Simulation summary

Task: estimate the r2SCAN with spin–orbit coupling result for hole carriers in CdI2-type SiS2.
Answer: Seebeck coefficient at 600 K (doping 1e+18 per cm³) 770 μV/K, Seebeck coefficient at 600 K (doping 1e+19 per cm³) 572 μV/K, Seebeck coefficient at 600 K (doping 1e+20 per cm³) 374 μV/K and Seebeck coefficient at 600 K (doping 1e+21 per cm³) 185 μV/K

Task: estimate the HSE06 with spin–orbit coupling result for electrons in Hg4Se3S in Pmn21.
Answer: Seebeck coefficient at 600 K (doping 1e+18 per cm³) -81 μV/K and Seebeck coefficient at 600 K (doping 1e+19 per cm³) -72 μV/K

Q: What does HSE06 with spin–orbit coupling give for hole carriers in Ag2HfTeO6 in #146?
A: The Seebeck coefficient at 600 K (doping 1e+18 per cm³) is 830 μV/K, the Seebeck coefficient at 600 K (doping 1e+19 per cm³) is 632 μV/K, the Seebeck coefficient at 600 K (doping 1e+20 per cm³) is 434 μV/K and the Seebeck coefficient at 600 K (doping 1e+21 per cm³) is 235 μV/K.

Task: estimate the HSE06 with spin–orbit coupling result for electrons as charge carriers in Ba2Ag2HfSe5 in #12.
Answer: Seebeck coefficient at 600 K (doping 1e+18 per cm³) -538 μV/K, Seebeck coefficient at 600 K (doping 1e+19 per cm³) -341 μV/K, Seebeck coefficient at 600 K (doping 1e+20 per cm³) -159 μV/K and Seebeck coefficient at 600 K (doping 1e+21 per cm³) -31 μV/K

Task: estimate the r2SCAN with spin–orbit coupling result for electrons as charge carriers in beta-SrAl2O4 in #173.
Answer: Seebeck coefficient at 600 K (doping 1e+18 per cm³) -476 μV/K, Seebeck coefficient at 600 K (doping 1e+19 per cm³) -281 μV/K and Seebeck coefficient at 600 K (doping 1e+20 per cm³) -111 μV/K

Task: estimate the HSE06 with spin–orbit coupling result for electrons as charge carriers in Pb4ZrTi3O12 in #107.
Answer: Seebeck coefficient at 600 K (doping 1e+18 per cm³) -678 μV/K, Seebeck coefficient at 600 K (doping 1e+19 per cm³) -480 μV/K, Seebeck coefficient at 600 K (doping 1e+20 per cm³) -284 μV/K and Seebeck coefficient at 600 K (doping 1e+21 per cm³) -99 μV/K

Task: estimate the r2SCAN with spin–orbit coupling result for hole carriers in Ba3Hf2O7 in #139.
Answer: Seebeck coefficient at 600 K (doping 1e+18 per cm³) 818 μV/K, Seebeck coefficient at 600 K (doping 1e+19 per cm³) 619 μV/K, Seebeck coefficient at 600 K (doping 1e+20 per cm³) 421 μV/K and Seebeck coefficient at 600 K (doping 1e+21 per cm³) 227 μV/K

Task: estimate the HSE06 with spin–orbit coupling result for electrons as charge carriers in Sr2Zn3O5 in #71.
Answer: Seebeck coefficient at 600 K (doping 1e+18 per cm³) -446 μV/K, Seebeck coefficient at 600 K (doping 1e+19 per cm³) -253 μV/K and Seebeck coefficient at 600 K (doping 1e+20 per cm³) -94 μV/K

Task: estimate the r2SCAN with spin–orbit coupling result for electrons as charge carriers in Zn2SeS in #115.
Answer: Seebeck coefficient at 600 K (doping 1e+18 per cm³) -355 μV/K, Seebeck coefficient at 600 K (doping 1e+19 per cm³) -171 μV/K and Seebeck coefficient at 600 K (doping 1e+20 per cm³) -53 μV/K

Q: What does r2SCAN with spin–orbit coupling give for electrons as charge carriers in ULMOF-2 (C14H8Li2O4)?
A: The Seebeck coefficient at 600 K (doping 1e+18 per cm³) is -742 μV/K, the Seebeck coefficient at 600 K (doping 1e+19 per cm³) is -543 μV/K, the Seebeck coefficient at 600 K (doping 1e+20 per cm³) is -345 μV/K and the Seebeck coefficient at 600 K (doping 1e+21 per cm³) is -141 μV/K.

Q: What does HSE06 with spin–orbit coupling give for electrons as charge carriers in BaAgRhF6 in #149?
A: The Seebeck coefficient at 600 K (doping 1e+18 per cm³) is -806 μV/K, the Seebeck coefficient at 600 K (doping 1e+19 per cm³) is -608 μV/K, the Seebeck coefficient at 600 K (doping 1e+20 per cm³) is -410 μV/K and the Seebeck coefficient at 600 K (doping 1e+21 per cm³) is -211 μV/K.

Task: estimate the r2SCAN with spin–orbit coupling result for electrons in CaInF5 in C2/c.
Answer: Seebeck coefficient at 600 K (doping 1e+18 per cm³) -528 μV/K, Seebeck coefficient at 600 K (doping 1e+19 per cm³) -331 μV/K, Seebeck coefficient at 600 K (doping 1e+20 per cm³) -150 μV/K and Seebeck coefficient at 600 K (doping 1e+21 per cm³) -42 μV/K